PBE+D3(BJ) run on ReSe4Ti (space group P-6m2, no. 187), P = 2 GPa finished: lattice constant a = 3.363 Å, lattice constant c = 11.95 Å, density = 7.803 g/cm³, mean distance to the nearest neighbour = 2.524 Å, shortest distance from Re to its first shell of neighbours = 2.516 Å, longest distance from Re to its first shell of neighbours = 2.516 Å
PBEsol run on CuH4Na3O4 (space group Cm, no. 8) finished: volume = 10.3 Å³ per atom
PBE run on gold (space group Fm-3m, no. 225) finished: elastic constant C44 = 39.49 GPa, Poisson's ratio (Hill average) = 0.420, longitudinal speed of sound in a polycrystal = 3.105 km/s, transverse speed of sound in a polycrystal = 1.151 km/s, elastic Debye temperature = 147.8 K [lab value: C44 42 GPa (fcc, 298 K), Poisson's ratio 0.42 (fcc, as drawn), longitudinal speed of sound 3.24 km/s (approximate), transverse speed of sound 1200 m/s (293 K, hard drawn), Debye temperature 165 K (fcc)]
PBE+D3(BJ) run on AsFK4 (space group R-3m, no. 166) finished: volume = 29.3 Å³ per atom